* In₇TiAs₈S₃₂ [I4̄, tetragonal]: r2SCAN+rVV10 (remark: the magnetic order is undecided) total magnetic moment per atom 0.0 μB/atom